Simulation summary

With transition-state theory on ωB97M-V//r2SCAN+rVV10, we obtain for the reaction O-H* + Mo(NtBu)2(NMe2)2 → O-Mo(NtBu)2(NMe2)* + HNMe2 (Mo(NtBu)2(NMe2)2 = bis(tert-butylimido)bis(dimethylamido)molybdenum) at a full inhibitor layer of bis(dimethylamino)dimethylsilane (bound by SiMe2(NMe2)2 + H* → SiC4H12N* + C2H7N; 2.1 per nm²), less one molecule per cell, on non-crystalline SiO2 with 4.1 surface OH groups per square nanometer (1.45 nm² supercell, gas pressure 10 Pa) (remark: not checked against measurements; from a constrained structure, not a true saddle; one patch of a glass that a learned potential made; the reference layer relaxed to a lower form; the slab has a lower form; with estimated vibrations) an Arrhenius activation energy for reaction from the adsorbed state (250 °C) of 0.30 eV, a decadic logarithm of the rate coefficient in s⁻¹ for reaction out of the adsorbed state at 250 °C of 4.9, a log10 of the backward rate constant (s⁻¹) at 250 °C of 3.7 and a log10 of the reactive sticking probability at 250 °C of -6.3.